Computed values

W10V2N13 (space group No. 139)
functional: r2SCAN
ρ_calc: 12.84 g/cm³
signed distance to the hull of all other phases (positive above): 43 meV per atom
crystal binding energy relative to isolated atoms: 6.65 eV/atom
density of states at the Fermi level: 0.28 per eV per atom

Al14Ga13Ge2As27 (space group No. 146), (01-18)-oriented surface
functional: r2SCAN
surface energy σ: 0.95 J/m^2